First-principles data

hybrid DFT (HSE06) run on C in place of N at the interface of Pt(001) on GaN(0001), 1.42×10¹⁴ per cm² (remark: a coarse k-mesh; an idealized interface; the same calculation in r2SCAN failed its lab check on Si and Ge) finished: change in the conduction-band Schottky barrier with dopant segregation (doped − undoped) = -0.03 eV
r2SCAN+rVV10 with HSE06 band edges run on tetragonal Ga2AsP (112) [zincblende (110)] covered by tetragonal InGaP2 (100) [zincblende (110)], coincidence cell 4 (remark: not checked against measurements) finished: ΔE_v (InGaP2 relative to Ga2AsP) = -0.18 eV, ΔE_c (InGaP2 relative to Ga2AsP) = -0.16 eV
r2SCAN+rVV10 run on film of cubic ErAuSn (100) on tetragonal InGaSb2 (100) [zincblende (110)] finished: ideal work of separation = 1.14 J/m2, shortest interatomic distance across the interface = 2.76 angstrom, interface dipole potential step ΔV = -0.63 eV
r2SCAN+rVV10 run on film of cubic FeNi3 (100) on cubic MnS (100) finished: shortest interatomic distance across the interface = 2.46 angstrom, interface dipole potential step ΔV = 1.14 eV
DFT (r2SCAN) run on Y3Si5/In2AsP (001) Schottky junction finished: interface energy E_int = 0.01 J/m2
r2SCAN with HSE06 band edges run on YAs/ZnO (10-10) Schottky junction (remark: this method failed its lab check) finished: n-SBH = -0.18 eV, p-SBH = 2.68 eV
r2SCAN+rVV10 run on film of rock-salt MgO (100) on graphene (remark: this method missed its lab check) finished: film's out-of-plane static permittivity = 9.84
r2SCAN+rVV10 with HSE06 band edges run on α2-Ti3Al (10-10)/monoclinic SrSiO3 (11-1) (remark: this method failed a lab check: a barrier's change between two metals on one substrate) finished: n-SBH = 1.40 eV, p-SBH = 5.05 eV
r2SCAN+rVV10 run on Fm-3m Co2MnSn(100) on Ima2 Ba2In2O5(100) finished: shortest interatomic distance across the interface = 1.80 angstrom
r2SCAN+rVV10 run on film of rock-salt InTe (100) on tetragonal LaOF (001) finished: shortest interatomic distance across the interface = 2.32 angstrom, interface dipole potential step ΔV = -0.02 eV
r2SCAN+rVV10 run on Tl (0001)–lithium metasilicate-type Li2SiO3 (100) interface (remark: this method failed a lab check: a work of adhesion's change between two substrates) finished: ideal work of separation = 0.31 J/m2, work of adhesion (lesser of the work of separation and twice the metal surface energy) = 0.31 J/m2, contact angle θ = 110 °
r2SCAN+rVV10 with HSE06 band edges run on monolayer HfS2 on ZrSiS (remark: this method failed a lab check: a barrier's change between two contacts, against spectra) finished: n-SBH = 0.274 eV, p-SBH = 1.779 eV
r2SCAN with hybrid band edges run on amorphous Y0.6Ti0.4O1.7 on GaN (remark: a learned potential made the glass) finished: ΔE_v (GaN relative to Y0.6Ti0.4O1.7) = 1.096 eV
r2SCAN with hybrid band edges run on a-Nb0.8Hf0.2O1.75N0.44/GaN interface (remark: a learned potential made the glass) finished: ΔE_v (GaN relative to Nb0.8Hf0.2O1.75N0.44) = 0.014 eV
DFT (r2SCAN) run on Ti2Ga/H-terminated diamond (111) Schottky junction finished: interface energy E_int = 0.82 J/m2
r2SCAN+rVV10 with HSE06 band edges run on rhombohedral Ti2O3 (0001)/hexagonal MoSe2 (0001) (remark: this method failed a lab check: a barrier's change between two metals on one substrate) finished: n-SBH = 0.42 eV, p-SBH = 0.98 eV
r2SCAN+rVV10 run on Pm-3m RuAl(110) on P21/m TiS3(001) (remark: this method failed a lab check: work of separation) finished: ideal work of separation = 1.77 J/m2
r2SCAN+rVV10 with HSE06 band edges run on Cu3Au (111)–Hf-terminated orthorhombic perovskite-type SrHfO3 (010) interface finished: n-SBH = 2.72 eV
r2SCAN+rVV10 with HSE06 band edges run on P3121 Se(10-10) on P4mm BaTiO3(110) finished: ΔE_v (Se relative to BaTiO3) = 1.48 eV, ΔE_c (Se relative to BaTiO3) = -0.23 eV
r2SCAN+rVV10 run on film of cubic NiAl (110) on orthorhombic SrBi2Ta2O9 (110) finished: shortest interatomic distance across the interface = 1.80 angstrom, interface dipole potential step ΔV = 1.13 eV
r2SCAN+rVV10 run on film of cubic ZnS (110) on tetragonal CdZnTe2 (100) [zincblende (110)] finished: ideal work of separation = 0.21 J/m2, shortest interatomic distance across the interface = 2.72 angstrom, interface dipole potential step ΔV = 0.21 eV
r2SCAN+rVV10 run on film of α-Pt2Si (112) on CsCl-type TlCl (100) (remark: this method failed a lab check: work of separation) finished: ideal work of separation = 0.70 J/m2
hybrid DFT (HSE06) run on Al in place of Si at the interface of Er3Si5(11-21) on Si(001), 1.69×10¹⁴ per cm² (remark: another sort of site lies lower; an idealized interface; the same calculation in r2SCAN failed its lab check) finished: impurity energy at the interface relative to the Si interior = -1.33 eV, segregation energy from bulk Er3Si5 = 0.04 eV, impurity energy in bulk Er3Si5 relative to bulk silicon = -1.37 eV
DFT (r2SCAN) run on CuGa2/Ge (100) Schottky junction finished: interface energy E_int = 0.73 J/m2